compound, space group, case, theory, remark, surface formation energy [J/m2]
barium iridium nickel silicide (BaIrNiSi₂), I-4m2, "(100) surface, 8.0 Å thin film", r2SCAN, -, 1.2
barium silver antimonide (BaAg₃Sb₂), C2/m, "(110) surface, 13.2 Å thin film", HSE06, doubtful: it includes the strain energy of another functional's geometry, 0.5
hafnium nickel silicide (HfNi₆Si₆), P6/mmm, "(10-11) surface, 7.4 Å thin film", r2SCAN, -, 1.8
yttrium(III) sulfide, Pnma, "(010) surface, 7.7 Å thin film", rev-vdW-DF2, doubtful: it includes the strain energy of another functional's geometry, 1.0
intermetallic PuRh₃, Pm-3m, "(111) surface, 6.8 Å thin film", rev-vdW-DF2, doubtful: it includes the strain energy of another functional's geometry, 2.2
CoPt2Ni3, P3m1, "(11-20) surface, 6.6 Å film", PET-OMat-S (machine-learned potential), -, 2.2
TiNiSi-type MnNiGe, -, "(010) surface, 3.6 Å thin film", r2SCAN, -, 1.5
gold tin antimonide (AuSnSb), Pbca, "(001) surface, 13.1 Å thin film", PBEsol, -, 0.6